{"compound": "C2Ga2MoTa3", "space_group": "P3m1", "system": "(11-20) facet, thickness t = 7.7 Å", "method": "HISS+SOC", "average DOS within approximately ±0.2 eV of the Fermi level [states/eV per atom]": 0.363}
{"compound": "NiAgCu2Al6", "space_group": "P3m1", "system": "(11-20) surface, 8.3 Å film", "method": "LDA", "average DOS within approximately ±0.2 eV of the Fermi level [states/eV per atom]": 0.259}
{"compound": "YRu4Sn6", "space_group": "I-42m", "system": "(001) surface, 9.8 Å film", "method": "r2SCAN+SOC", "average DOS within approximately ±0.2 eV of the Fermi level [states/eV per atom]": 0.596}
{"compound": "Ga2VZn", "space_group": "I-4m2", "system": "(100) facet, thickness t = 3.6 Å", "method": "LDA", "remark": "doubtful: the cells may be in different spin or electronic states, so their differences needn't come from the stated change", "average DOS within approximately ±0.2 eV of the Fermi level [states/eV per atom]": 1.237}